Y3MgC in Pm-3m, No. 221 by r2SCAN-L -> volume 24.5 Å^3/atom
Ti4Rh in R-3m by PBEsol -> K0 148 GPa
Ni5SiAs in P4/mmm, No. 123 by PBEsol+DMFT -> maximum PM-phase persistent d-shell moment 0.060 Bohr magnetons, largest unscreened (instantaneous) d-shell local moment 0.997 Bohr magnetons, mass enhancement factor 1.330
BaMgAg in P-6m2 by LDA -> volume 29.8 Å^3/atom